DFT results

Within PET-OMAD-S (machine-learned potential), Ba2SrMg2P4 (barium strontium magnesium phosphide) (C2/m) is found to have a bulk modulus of 45 GPa.
MgTlO6Cl (P312) was studied in MACE-MPA-0 (machine-learned potential) (remark: without LO-TO splitting), where its top zone-centre optical mode equals 580 cm^-1.
YGaF6 (Fm-3m) was studied in WC (remark: doubtful), where its harmonic mean of the directional hole effective masses equals 3.867 m_e.
Within rev-vdW-DF2, the Hf-Zr-Al compound Hf2ZrAl (P4/mmm) (remark: without LO-TO splitting) is found to have a top zone-centre optical mode of 249 cm^-1.